{"formula": "decomposition of surface-bound CH₃CH(CH₃)OH to surface-bound CH₃C(CH₃)OH and H on Ru(0001) with 2.9 coadsorbed CH₂CHCH₂ per nm²", "case": "in-plane cell area 1.02 nm²", "xc": "harmonic transition-state theory on RPBE//rev-vdW-DF2", "remark": "any barrier to entering the layer is left out; may be too fast, as any rise to the separated fragments isn't counted", "log10 γ (reaction probability per gas-phase collision with the surface, no blocking by the layer, 300 °C)": -20.4}